1. monoclinic HgAg2GeTe2S2 (space group C2): r2SCAN+rVV10 G 13.6 GPa, tensile modulus 36.8 GPa, Poisson ratio 0.35, crystallographic density Dx 6.34 g/cm3, bulk modulus 41.5 GPa, A^U 0.96
2. rhombohedral Sc4Au3Sn intermetallic (space group R-3m): DFT-r2SCAN B0 88 GPa
3. NbPd4Au2 (space group P1): DFT-r2SCAN average net Bader charge per Nb atom 1.57 e, average net Bader charge per Pd atom -0.21 e, average net Bader charge per Au atom -0.36 e
4. triclinic C12H15F3N4O2Sn (space group P-1): r2SCAN+rVV10 shifted to the HSE06 gap direct absorption onset at α = 1 μm⁻¹ 5.35 eV, computed onset energy in excess of the band gap Eg 0.06 eV, direct absorption onset at α = 10 μm⁻¹ 5.67 eV, direct absorption coefficient at 589 nm 0.00 per μm, maximum theoretical PV efficiency for a 0.5-micrometer-thick absorber (direct absorption only) 0.0 %
5. tetragonal La2YBi3 intermetallic (space group I4/mmm): r2SCAN+rVV10 interband contribution to ε2 at 3 eV 13, interband contribution to ε2 at 5 eV 10
6. LiNpO2(PO4) (space group P-1): r2SCAN shifted to the HSE06 gap long-wavelength refractive index 1.76, electronic contribution to the dielectric constant 3.09, n at 589 nm 1.79, birefringence Δn at long wavelengths 0.055, birefringence value (Δn) at λ = 589 nm 0.051, constringence 37
7. orthorhombic Ca3Au2Zn3 intermetallic (space group Cmcm): DFT-r2SCAN unscreened Drude ħω_p 3.64 eV, lowest principal unscreened plasma frequency 2.32 eV, lowest volume plasmon energy Ep 11.22 eV, localised surface plasmon Q factor (−ε1/ε2) for 633 nm light 0.73, solar-weighted absorptance of an optically thick sample 30 %, visible light transmittance of a 10 nm film 35 %
8. cubic thorium iridium antimonide ThIrSb (space group F-43m): r2SCAN+rVV10 shifted to the HSE06 gap long-wavelength refractive index 4.18, electronic contribution to the dielectric constant 17.5, n at 589 nm 4.91, direct absorption onset at α = 1 μm⁻¹ 1.22 eV, computed onset energy in excess of the band gap Eg 0.08 eV, direct absorption onset at α = 10 μm⁻¹ 1.75 eV